(110)-oriented ordered Zr0.5Ti0.5O2 surface (I4_1md), 4.7 Å thin film
functional: r2SCAN+rVV10
ionization potential (IP): 8.04 eV

MgPSe3, 2D sheet
functional: SCAN+rVV10
ionization potential (IP): 6.28 eV

MgSn3O4, neutral Mg vacancy in a sheet, 32-atom cell
functional: HISS
remark: doubtful
ionization potential (IP): 6.11 eV

(11-20)-oriented ordered Sn0.2Ge0.8S0.2Se0.8 surface (R3m), 7.9 Å thin film
functional: r2SCAN meta-GGA
ionization potential (IP): 5.06 eV

potassium thallium bromide (K2TlBr3) (Immm), (001) facet, 7.0 Å thin film
functional: mTASK
ionization potential (IP): 5.14 eV

K2PtSb2 (Cmcm), (100) surface, 13.8 Å film
functional: mBEEF
ionization potential (IP): 3.07 eV

yttrium molybdenum nitride (YMoN3) (C2/c), (001) facet, 8.6 Å thin film
functional: N12
ionization potential (IP): 5.40 eV

(100)-oriented Ba2InO3Cl surface (P4/nmm), 10.5 Å thin film
functional: r2SCAN meta-GGA
ionization potential (IP): 4.65 eV

CaPb2O2Cl2, neutral vacancy on the oxygen sublattice in a sheet, periodic cell with 35 atoms
functional: DFT (PBEsol)
ionization potential (IP): 4.65 eV

InGaAl2N4 (C2/m), (010) surface, 6.0 Å film
functional: HISS
ionization potential (IP): 5.41 eV

RhTeBr (P2_1/m), 2D sheet, number of layers: 4
functional: rVV10
ionization potential (IP): 5.93 eV

InAl2NAs2 (Cm), (010) surface, 3.7 Å film
functional: r2SCAN meta-GGA
ionization potential (IP): 5.81 eV